DFT results

Calculations on one Kr atom in HfSiO₄ (amorphous) (most favorable site in one cell, center to nearest glass atom 2.97 Å before insertion, shortest contact after insertion 3.08 Å for Kr–O, no thermal motion) with r2SCAN+rVV10 (remark: a learned potential made the glass) yield a Bader charge of Kr of 0.01 e, a largest displacement of an atom of the glass of 0.12 Å and a strain energy of the glass of 0.04 eV.
With r2SCAN+rVV10, we obtain for one Kr atom in Si₃₂C₁₆O₄₈H₃₂ supercell representing OSG (SiCOH) with one CH₂ bridge per three oxygen bridges (most favorable site in one cell, center to nearest glass atom 2.74 Å before insertion, shortest contact after insertion 2.86 Å for Kr–H, no thermal motion) (remark: the glass is a bond-switching model) a Bader charge of Kr of 0.01 e, a largest displacement of an atom of the glass of 0.17 Å and a strain energy of the glass of 0.01 eV.
With r2SCAN+rVV10, we obtain for one Kr atom in organosilicate glass (SiCOH) with two methyl groups to three Si (modelled as Si27C18O45H54) (at one cell's bottleneck, centred 1.68 Å from the nearest atom of the undisturbed glass, closest contact Kr to H 2.74 Å, at the transition state) (remark: the glass is a bond-switching model) a Bader charge of Kr of 0.01 e, a largest displacement of an atom of the glass of 1.46 Å and a strain energy of the glass of 0.43 eV.
Calculations on one Kr atom in hydrogenated amorphous carbon (a-C:H) with 36% H (modelled as C96H54) (at one cell's bottleneck, centred 1.49 Å from the nearest atom of the undisturbed glass, closest contact Kr to H 1.94 Å, at the transition state) with r2SCAN+rVV10 (remark: the glass is a bond-switching model) yield a Bader charge of Kr of 0.02 e, a largest displacement of an atom of the glass of 0.94 Å and a strain energy of the glass of 1.29 eV.
Calculations on one Kr atom in amorphous SiO2 (at one cell's lowest site, centred 3.09 Å from the nearest atom of the undisturbed glass, closest contact Kr to O 3.16 Å, at rest) with r2SCAN+rVV10 (remark: a learned potential made the glass) yield a Bader charge of Kr of 0.01 e, a largest displacement of an atom of the glass of 0.08 Å and a strain energy of the glass of 0.01 eV.
With r2SCAN+rVV10, we obtain for one Kr atom in OSG network (SiCOH) of composition Si₃₀C₁₀O₅₅H₃₀ with a third as many CH3 groups as silicon atoms (most favorable site in one cell, center to nearest glass atom 3.22 Å before insertion, shortest contact after insertion 3.28 Å for Kr–H, no thermal motion) (remark: the glass is a bond-switching model) a Bader charge of Kr of 0.01 e, a largest displacement of an atom of the glass of 0.07 Å and a strain energy of the glass of 0.00 eV.
Calculations on one Kr atom in amorphous silicon oxycarbide with 9% C and no H (modelled as Si42C10O64) (at one cell's lowest site, centred 3.57 Å from the nearest atom of the undisturbed glass, closest contact Kr to O 3.57 Å, at rest) with r2SCAN+rVV10 (remark: the glass is a bond-switching model) yield a Bader charge of Kr of 0.01 e, a largest displacement of an atom of the glass of 0.01 Å and a strain energy of the glass of 0.00 eV.
With r2SCAN+rVV10, we obtain for one Kr atom in Si₄₄N₆₂H₂₆ supercell representing amorphous SiN:H with 20 at% H (most favorable site in one cell, center to nearest glass atom 2.19 Å before insertion, shortest contact after insertion 2.49 Å for Kr–H, no thermal motion) (remark: the glass is a bond-switching model) a Bader charge of Kr of 0.00 e, a largest displacement of an atom of the glass of 0.36 Å and a strain energy of the glass of 0.20 eV.
Calculations on one Kr atom in Si₃N₄ (amorphous) (most favorable site in one cell, center to nearest glass atom 2.64 Å before insertion, shortest contact after insertion 2.82 Å for Kr–N, no thermal motion) with r2SCAN+rVV10 (remark: a learned potential made the glass) yield a Bader charge of Kr of -0.02 e, a largest displacement of an atom of the glass of 0.24 Å and a strain energy of the glass of 0.28 eV.
Calculations on one Kr atom in HfO₂ (amorphous) (most favorable site in one cell, center to nearest glass atom 2.45 Å before insertion, shortest contact after insertion 2.68 Å for Kr–O, no thermal motion) with r2SCAN+rVV10 (remark: a learned potential made the glass) yield a Bader charge of Kr of 0.01 e, a largest displacement of an atom of the glass of 0.29 Å and a strain energy of the glass of 0.41 eV.
With r2SCAN+rVV10, we obtain for one Kr atom in BPSG (Si₂₈B₆P₄O₇₅ model, Si:B:P = 14:3:2) (transition-state structure in a ring of 5 Si, 2 P and 7 O atoms at the bottleneck of a single cell, with a closest contact of 2.79 Å (Kr–O), centered 0.89 Å from the nearest atom in the unperturbed amorphous network) (remark: the glass is a bond-switching model; bonds of the glass change; counted from a lower form of the glass) a Bader charge of Kr of 0.02 e, a largest displacement of an atom of the glass of 2.36 Å and a strain energy of the glass of 0.45 eV.
Calculations on one Kr atom in amorphous Si4O5N2 (at one cell's bottleneck, in a ring of 6 Si, 3 N and 3 O atoms, centred 1.98 Å from the nearest atom of the undisturbed glass, closest contact Kr to O 2.69 Å, at the transition state) with r2SCAN+rVV10 (remark: a learned potential made the glass) yield a Bader charge of Kr of -0.01 e, a largest displacement of an atom of the glass of 0.76 Å and a strain energy of the glass of 0.89 eV.
Calculations on one Kr atom in ZrO₂ (amorphous) (at the top of the barrier for crossing a ring of 5 Zr and 5 O at one periodic cell's bottleneck, centred 1.68 Å from the nearest atom of the undisturbed structure, closest gas–glass contact Kr–O 2.55 Å) with r2SCAN+rVV10 (remark: a learned potential made the glass; bonds of the glass change; a lower path may be missing) yield a Bader charge of Kr of 0.01 e, a largest displacement of an atom of the glass of 1.67 Å, a strain energy of the glass of 4.58 eV and a strain energy that stays once the gas is removed of 2.68 eV.
Calculations on one Kr atom in hydrogenated amorphous silicon carbonitride (SiCN:H) with 39% H (modelled as Si36N22C28H54) (at one cell's lowest site, centred 2.97 Å from the nearest atom of the undisturbed glass, closest contact Kr to H 2.97 Å, at rest) with r2SCAN+rVV10 (remark: the glass is a bond-switching model) yield a Bader charge of Kr of 0.00 e, a largest displacement of an atom of the glass of 0.04 Å and a strain energy of the glass of 0.00 eV.
Calculations on one Kr atom in FSG (SiOF) with 7 at.% F (modeled as Si₃₆F₈O₆₈) (most favorable site in one cell, center to nearest glass atom 3.3 Å before insertion, shortest contact after insertion 3.32 Å for Kr–F, no thermal motion) with r2SCAN+rVV10 (remark: the glass is a bond-switching model) yield a Bader charge of Kr of 0.02 e, a largest displacement of an atom of the glass of 0.03 Å and a strain energy of the glass of 0.00 eV.
Calculations on one Kr atom in amorphous SiC:H dielectric whose H atomic fraction is 42% (represented by Si₄₀C₄₄H₆₀) (most favorable site in one cell, center to nearest glass atom 2.27 Å before insertion, shortest contact after insertion 2.40 Å for Kr–H, no thermal motion) with r2SCAN+rVV10 (remark: the glass is a bond-switching model) yield a Bader charge of Kr of 0.01 e, a largest displacement of an atom of the glass of 0.29 Å and a strain energy of the glass of 0.10 eV.